DFT results

Calculations on an In atom (bonded to 4 O; 3.87 Å from the defect) at an O vacancy with one H 4.0 Å away (charge -1; as H on metal; the missing O was bonded to 2 In and 1 Ga; the metals nearest to the vacant site are Zn at 1.7 Å, In at 2.0 Å, In at 2.5 Å, Zn at 3.0 Å and Ga at 3.5 Å) in a-InGaZnO4 (cooling rate 270 K/ps) with HSE06 on r²SCAN geometries (remark: such values missed their lab check, which had only other elements; a learned potential made the glass; it may ionize in a larger cell; metals trap two of the electrons, and in HSE06 such forms are almost never as stable as charge +1) yield a C_Q(¹¹⁵In) of 203 MHz. With DFT (r2SCAN), we obtain for an In atom (bonded to 6 O at 2.10 to 2.22 Å) in a-In-Zn-O (cation ratio In:Zn = 5:1) (quenched structure 3, no defects) (remark: such values missed their lab check, which had only other elements; a learned potential made the glass) a C_Q(¹¹⁵In) of -148 MHz and an electric field gradient asymmetry parameter of 0.23. With HSE06 on r²SCAN geometries, we obtain for an In atom (bonded to 5 O; 3.43 Å from the defect) at an O vacancy (charge +2; the missing O was bonded to 2 In and 1 Zn; nearest metals Zn at 1.7 Å, In at 2.5 Å, In at 2.6 Å, In at 3.4 Å and In at 3.5 Å) in amorphous multicomponent oxide with In, Ga and Zn cations in a mole ratio of 10:1:1 (remark: such values missed their lab check, which had only other elements; a learned potential made the glass) a C_Q(¹¹⁵In) of 219 MHz. With DFT (r2SCAN), we obtain for an In atom (bonded to 6 O at 2.11 to 2.29 Å) in amorphous multicomponent oxide with In, Ga and Zn cations in a mole ratio of 3:2:1 (quenched structure 3, no defects) (remark: such values missed their lab check, which had only other elements; a learned potential made the glass; the sign means little, as η is near 1) a C_Q(¹¹⁵In) of 137 MHz and an electric field gradient asymmetry parameter of 0.99. Calculations on an In atom (bonded to 5 O; 3.52 Å from the defect) at an O vacancy (charge +2; the missing O was bonded to 3 In and 1 Ga; nearest metals In at 2.4 Å, In at 2.4 Å, Ga at 2.5 Å, In at 2.6 Å and Ga at 3.1 Å) in amorphous In-Ga oxide (In:Ga = 1:1) with DFT (r2SCAN) (remark: such values missed their lab check, which had only other elements; a learned potential made the glass; includes a lasting rearrangement of the glass) yield a C_Q(¹¹⁵In) of -199 MHz and an electric field gradient asymmetry parameter of 0.62. Calculations on an In atom (bonded to 5 O at 2.10 to 2.22 Å) in a-In-Ga-O (cation ratio In:Ga = 1:2) (quenched structure 5, no defects) with HSE06 on r²SCAN geometries (remark: such values missed their lab check, which had only other elements; a learned potential made the glass) yield a C_Q(¹¹⁵In) of 203 MHz. With DFT (r2SCAN), we obtain for an In atom (bonded to 5 O; 3.99 Å from the defect) at an O vacancy holding one H (charge -1; as H on metal; the missing O was bonded to 1 Ga and 2 Zn; nearest metals Zn at 1.6 Å, Ga at 1.6 Å, Zn at 2.6 Å, Zn at 2.7 Å and Zn at 3.4 Å) in amorphous In-Ga-Zn oxide (In:Ga:Zn = 2:1:1) (remark: such values missed their lab check, which had only other elements; a learned potential made the glass; it may ionize in a larger cell; metals trap two of the electrons, and in HSE06 such forms are almost never as stable as charge +1) a C_Q(¹¹⁵In) of -154 MHz and an electric field gradient asymmetry parameter of 0.60. Calculations on an In atom (bonded to 5 O; 3.70 Å from the defect) at interstitial H (charge +1; as a hydroxyl; nearest metals In at 2.5 Å, In at 2.6 Å, In at 2.6 Å, In at 3.0 Å and In at 3.4 Å) in a-In2O3 with HSE06 on r²SCAN geometries (remark: such values missed their lab check, which had only other elements; a learned potential made the glass) yield a C_Q(¹¹⁵In) of 156 MHz. Calculations on an In atom (bonded to 5 O; 3.92 Å from the defect) at an O vacancy (charge +2; the missing O was bonded to 3 In; nearest metals In at 2.0 Å, In at 2.0 Å, In at 2.2 Å, In at 3.4 Å and In at 3.4 Å) in amorphous In-Zn oxide (In:Zn = 2:1) with DFT (r2SCAN) (remark: such values missed their lab check, which had only other elements; a learned potential made the glass) yield a C_Q(¹¹⁵In) of 209 MHz and an electric field gradient asymmetry parameter of 0.83. Calculations on an In atom (bonded to 6 O; to 5 O without the defect; 2.61 Å from the defect) at interstitial H (charge -1; as a hydroxyl; nearest metals In at 2.4 Å, In at 2.5 Å, In at 2.5 Å, In at 2.6 Å and Ga at 3.0 Å) in a-In-Ga-O (cation ratio In:Ga = 2:1) with DFT (r2SCAN) (remark: such values missed their lab check, which had only other elements; a learned potential made the glass; metals trap two of the electrons, and in HSE06 such forms are almost never as stable as charge +1; includes a lasting rearrangement of the glass) yield a C_Q(¹¹⁵In) of -216 MHz and an electric field gradient asymmetry parameter of 0.36. Calculations on an In atom (bonded to 5 O; 3.67 Å from the defect) at interstitial H (charge -1; as H on metal; nearest metals In at 1.9 Å, In at 2.0 Å, Ga at 2.7 Å, In at 3.2 Å and In at 3.2 Å) in a-In-Ga-O (cation ratio In:Ga = 3:1) with DFT (r2SCAN) (remark: such values missed their lab check, which had only other elements; a learned potential made the glass; usually not the lowest form at this charge; includes a lasting rearrangement of the glass; the sign means little, as η is near 1) yield a C_Q(¹¹⁵In) of -277 MHz and an electric field gradient asymmetry parameter of 0.94. With DFT (r2SCAN), we obtain for an In atom (bonded to 6 O at 2.10 to 2.34 Å) in amorphous In-Zn oxide (In:Zn = 1:1) (defect-free, quenched sample 6) (remark: such values missed their lab check, which had only other elements; a learned potential made the glass) a C_Q(¹¹⁵In) of -266 MHz and an electric field gradient asymmetry parameter of 0.66. With DFT (r2SCAN), we obtain for an In atom (bonded to 5 O; 3.44 Å from the defect) at interstitial H (charge -1; as H on metal; nearest metals Ga at 1.6 Å, Zn at 1.9 Å, Zn at 3.1 Å, In at 3.2 Å and In at 3.3 Å) in amorphous multicomponent oxide with In, Ga and Zn cations in a mole ratio of 2:1:3 (remark: such values missed their lab check, which had only other elements; a learned potential made the glass; usually not the lowest form at this charge; includes a lasting rearrangement of the glass) a C_Q(¹¹⁵In) of 171 MHz and an electric field gradient asymmetry parameter of 0.75. Calculations on an In atom (bonded to 5 O; 2.43 Å from the defect) at interstitial H (charge -1; as a hydroxyl; nearest metals In at 2.4 Å, Ga at 2.5 Å, In at 2.5 Å, In at 2.6 Å and Zn at 2.7 Å) in amorphous In-Ga-Zn oxide (In:Ga:Zn = 4:1:1) with HSE06 on r²SCAN geometries (remark: such values missed their lab check, which had only other elements; a learned potential made the glass; it may ionize in a larger cell; metals trap two of the electrons, and in HSE06 such forms are almost never as stable as charge +1; includes a lasting rearrangement of the glass) yield a C_Q(¹¹⁵In) of -184 MHz. Calculations on an In atom (bonded to 6 O; 3.43 Å from the defect) at an O vacancy (charge +2; the missing O was bonded to 1 In and 2 Ga; nearest metals Ga at 2.5 Å, In at 2.7 Å, In at 3.4 Å, Ga at 3.6 Å and Ga at 3.7 Å) in a-In-Ga-O (cation ratio In:Ga = 1:5) with HSE06 on r²SCAN geometries (remark: such values missed their lab check, which had only other elements; a learned potential made the glass; includes a lasting rearrangement of the glass) yield a C_Q(¹¹⁵In) of -158 MHz. With HSE06 on r²SCAN geometries, we obtain for an In atom (bonded to 5 O; 3.38 Å from the defect) at interstitial H (charge -1; as H on metal; nearest metals In at 1.8 Å, In at 1.9 Å, Zn at 2.7 Å, Zn at 3.4 Å and In at 3.4 Å) in amorphous In-Ga-Zn oxide (In:Ga:Zn = 5:1:3) (remark: such values missed their lab check, which had only other elements; a learned potential made the glass; usually not the lowest form at this charge; includes a lasting rearrangement of the glass) a C_Q(¹¹⁵In) of 190 MHz. Calculations on an In atom (bonded to 5 O and 1 H; to 6 O without the defect; 1.96 Å from the defect) at an O vacancy holding two H (charge 0; as two H on metals; the missing O was bonded to 3 In and 1 Zn; nearest metals In at 2.0 Å, Zn at 2.1 Å, In at 2.2 Å, In at 2.3 Å and Zn at 3.6 Å) in amorphous In-Ga-Zn oxide (In:Ga:Zn = 2:1:2) with LAK on r²SCAN geometries (remark: such values missed their lab check, which had only other elements; a learned potential made the glass) yield a C_Q(¹¹⁵In) of 200 MHz. With HSE06 on r²SCAN geometries, we obtain for an In atom (bonded to 5 O; 3.92 Å from the defect) at an O vacancy holding two H (charge 0; as two H on metals; the missing O was bonded to 3 In and 1 Zn; nearest metals In at 2.1 Å, In at 2.1 Å, Zn at 2.3 Å, In at 2.5 Å and Zn at 2.9 Å) in amorphous multicomponent oxide with In, Ga and Zn cations in a mole ratio of 3:1:1 (remark: such values missed their lab check, which had only other elements; a learned potential made the glass) a C_Q(¹¹⁵In) of 420 MHz. With HSE06 on r²SCAN geometries, we obtain for an In atom (bonded to 6 O at 2.07 to 2.47 Å) in a-In-Zn-O (cation ratio In:Zn = 1:2) (quenched structure 3, no defects) (remark: such values missed their lab check, which had only other elements; a learned potential made the glass) a C_Q(¹¹⁵In) of 361 MHz. Calculations on an In atom (bonded to 6 O; 3.70 Å from the defect) at an O vacancy with one H 6.0 Å away (charge -1; as H on metal; the missing O was bonded to 1 In and 2 Ga; the metals nearest to the vacant site are In at 2.0 Å, Zn at 2.3 Å, Ga at 2.5 Å, Ga at 3.0 Å and In at 3.1 Å) in amorphous multicomponent oxide with In, Ga and Zn cations in a mole ratio of 2:3:1 with HSE06 on r²SCAN geometries (remark: such values missed their lab check, which had only other elements; a learned potential made the glass; it may ionize in a larger cell; metals trap two of the electrons, and in HSE06 such forms are almost never as stable as charge +1) yield a C_Q(¹¹⁵In) of 160 MHz. Calculations on an In atom (neighbours O at 2.03, 2.07, 2.19, 2.22 and 2.27 Å; nearest metal Ga at 3.05 Å; 2.29 Å from the defect) at an O vacancy (charge +2; the missing O was bonded to 2 In, 1 Ga and 1 Zn; nearest metals Zn at 2.2 Å, In at 2.3 Å, In at 2.3 Å, Ga at 2.9 Å and Ga at 3.2 Å) in amorphous In-Ga-Zn oxide (In:Ga:Zn = 1:3:2) with HSE06 on r²SCAN geometries (remark: such values missed their lab check, which had only other elements; a learned potential made the glass) yield a C_Q(¹¹⁵In) of -127 MHz and an electric field gradient asymmetry parameter of 0.48. Calculations on an In atom (bonded to 5 O; to 6 O without the defect; 2.48 Å from the defect) at an O vacancy (charge +2; the missing O was bonded to 2 In, 1 Ga and 1 Zn; nearest metals In at 2.3 Å, In at 2.5 Å, Ga at 2.5 Å, Zn at 2.5 Å and In at 3.3 Å) in amorphous multicomponent oxide with In, Ga and Zn cations in a mole ratio of 1:2:1 with LAK on r²SCAN geometries (remark: such values missed their lab check, which had only other elements; a learned potential made the glass) yield a C_Q(¹¹⁵In) of 341 MHz.